Calculated properties

compound, symmetry, case, theory, ionization potential [eV]
Ca1 Ge1 O6 Se1, P312, "(112̄0) surface plane, d_slab = 7.3 Å", DFT (LDA), 7.2
Mo1 Te2, -, 2D sheet, rev-vdW-DF2, 5.0
Ba1 Cs2 S4 Sn2, C2/m, "(010) surface plane, d_slab = 6.2 Å", DFT (LDA), 4.4
Cd5 S1 Se4, I4̄, "(100) surface plane, d_slab = 9.5 Å", vdW-DF2, 5.7
Rb2 Te5, C2/m, "(001) surface plane, d_slab = 10.2 Å", DFT (LDA), 3.5
Al2 In3 P3 Sb2, Cm, "(010) surface plane, d_slab = 8.4 Å", vdW-DF2, 5.4
Sr2Cu2ZnO2Se2, I4/mmm, "(100) surface, 4.0 Å film", r2SCAN+D3(BJ)-ATM, 3.1
Cu2 Se3 Te1, Cc, "(010) surface plane, d_slab = 11.4 Å", DFT-r2SCAN, 4.8
Lu1 O3 Y1, R3̄, "(0001) surface plane, d_slab = 19.8 Å", DFT-PBEsol, 3.3
As1 Bi1 Ca2 Cd1, Cmc2₁, "(010) surface plane, d_slab = 8.1 Å", DFT (LDA), 3.0
Ag1 Sr1 Te3 V1, P2₁/m, "(010) surface plane, d_slab = 8.4 Å", DFT-HSE06, 4.7
Ca2PF, Pmmn, "(010) surface, 8.5 Å film", HSE12s, 2.3